Simulation summary

Calculations on GaTiSbO6 [#163] with r2SCAN+rVV10 yield a calculated direct band gap of 2.88 eV. Calculations on SrMn2P2 [#62] with HSE06 hybrid DFT yield a calculated direct band gap of 1.88 eV. Calculations on tellurium disulfide [#164] with HSE06 hybrid DFT yield a calculated direct band gap of 0.84 eV. Calculations on Hf2GeN4 [#62] with HSE06 hybrid DFT yield a calculated direct band gap of 2.97 eV and a theoretical density of 9.25 g/cm3. With r2SCAN+rVV10, we obtain for Ge2SiP4 [Pnma] a calculated direct band gap of 0.70 eV. With r2SCAN meta-GGA, we obtain for Si6B7P7H36 [#5] a calculated direct band gap of 4.92 eV. Calculations on Zn2MoTc2N6 [#8] with HSE06 hybrid DFT yield a calculated direct band gap of 0.67 eV. With HSE06 hybrid DFT, we obtain for chalcopyrite ZnGeSb2 a calculated direct band gap of 0.51 eV. Calculations on Mn2OF2 [#15] with r2SCAN+U yield a calculated direct band gap of 2.18 eV. Calculations on KFe2Se3 [#63] with r2SCAN+rVV10 yield a calculated direct band gap of 1.22 eV. With HSE06 hybrid DFT, we obtain for RbLuSb2O7 [#74] a calculated direct band gap of 3.60 eV. Calculations on MgB4O6F2 [#92] with HSE06 hybrid DFT yield a calculated direct band gap of 8.81 eV. With HSE06 hybrid DFT, we obtain for TaVO3F4 [#6] a calculated direct band gap of 3.38 eV. With HSE06+D3, we obtain for CoThCl6 [#15] a calculated direct band gap of 4.31 eV and a theoretical density of 4.29 g/cm3. Calculations on brannerite-type magnesium metavanadate with HSE06 hybrid DFT yield a calculated direct band gap of 4.17 eV. With r2SCAN+U+rVV10, we obtain for Co2B6O9F3(NO3) [#143] a calculated direct band gap of 3.06 eV. With HSE06 hybrid DFT, we obtain for Li8O(SO4)3 [#226] a calculated direct band gap of 6.22 eV. Calculations on BiPuO4 [R-3m] with HSE06 hybrid DFT yield a calculated direct band gap of 2.03 eV, a theoretical density of 10.85 g/cm3 and an energy relative to the most stable decomposition products of 80 meV per atom. Calculations on CsNa2YBi2 [#81] with r2SCAN meta-GGA yield a calculated direct band gap of 1.33 eV. Calculations on Li16Ba3Te11 [#166] with r2SCAN+rVV10 yield a calculated direct band gap of 2.30 eV. With r2SCAN meta-GGA, we obtain for Ca5GeP2 [#15] a calculated direct band gap of 0.41 eV. With r2SCAN meta-GGA, we obtain for LiSi2O3N [#7] a calculated direct band gap of 5.34 eV. Calculations on Cs2AgNbSe4 [#70] with HSEsol yield a calculated direct band gap of 2.47 eV, a calculated Eg^SOC of 2.24 eV, a theoretical density of 4.75 g/cm3 and an energy relative to the most stable decomposition products of 14 meV per atom. Calculations on sodium hexafluoroantimonate(V) [#148] with HSE06 hybrid DFT yield a calculated direct band gap of 7.81 eV.